First-principles data

We ran HSE06 on N occupying the oxygen site in amorphous 3:1:1 In-Ga-Zn oxide (n-type limit (E_F at the CBM), chemical potentials set by ½N2 and ½O2, original first shell of the O site: Ga at 1.83 Å, In at 2.07 and 2.20 Å) (remark: a learned potential made the glass; not checked against measurements, and a related check on crystals missed; a single hole may be bound too weakly; one site in one model) and found that its defect formation energy, q = 0 is 4.47 eV.

When aqueous germanium–hydrogen bond oxidation in the GeH(SiH3)(OH)–H cluster model of SiGe with HO2⁻ as the oxidizing agent (reactants plus 3 explicit H2O, etchant conc. 1 M, multistep oxidative route) is calculated with LC-ωPBE-D3(BJ)/SMD//B3LYP-D4 (remark: this method missed its lab check; no saddle was found, so a constrained structure stands in for it), the relative Gibbs energy of TS1 (Ge-O formation, 25 °C, separated reactants taken as zero) is 25.2 kJ mol⁻¹.

When the gas-phase dissociative ionization e⁻ + Ge(SiMe3)Cl3 → Ge(SiMe3)Cl2 + Cl⁺ + 2 e⁻ is calculated with ωB97M-V//ωB97X-D3(BJ) (remark: not checked against measurements), the reaction threshold energy from thermochemistry at 0 K is 16.90 eV.

When diffusion of interstitial F in RuSi in Pm-3m, No. 221 is calculated with RPBE on rescaled r2SCAN geometries (remark: not checked against measurements), the classical energy barrier to three-dimensional migration (no ZPE) is 0.61 eV and the activation energy for three-dimensional migration including r2SCAN zero-point energy is 0.57 eV.

When a regular Hf-O bond near the interface of orthorhombic Hf0.5Zr0.5O2(100) on amorphous SiO2 (0.2 Å into the orthorhombic Hf0.5Zr0.5O2 from interface 1, total charge 0, reaction: among the atoms of Hf-O + H2O, a step that breaks Hf-O, O-Si and O-H and forms O-H) is calculated with HISS (remark: one path at one site in one model; a more direct path may be much lower; not checked against measurements), the E_TS relative to neutral site + H2O(g) is 0.13 eV.

We ran rev-vdW-DF2//r2SCAN+rVV10 on the etch step NF3(g) → F (on 1 Ge) + NF2 (near the surface, with no covalent bond to it) (NF3 breaking its N-F bond) on bare Ge(111), with adatoms and rest atoms (2×2) (cell area 1.66 nm²) (remark: not checked against measurements; the path was followed in a higher electronic state) and found that its ΔE from the separated reactants to the product is -1.69 eV.

When gaseous Ru(Me-amd)2⁺ (doublet, cation of: bis(N,N'-dimethylacetamidinato)ruthenium) is calculated with ωB97X-D3(BJ) (remark: a ground state's spin is unsure), the zero-point vibrational energy is 7.227 eV.

When the aqueous cleavage of the Si-O bond of Si(OH)3-OCH3 (a cluster model of deposited SiO2) by HF (3 further explicit waters, etchant at 1 mol/L, associative path) is calculated with ωB97M-V/C-PCM//B3LYP-D4 (remark: this method missed its lab check), the free energy of activation ΔG_act (25 °C, max. rise from reactants or any prior minimum) is 70.1 kJ mol⁻¹ and the log10 of the pseudo-first-order Eyring rate constant per bond in s⁻¹ at 25 °C and 1 mol/L etchant is 0.5.